## Ba4NiAu (space group C2/m)
HSE06 results
volume: 48 Å³/atom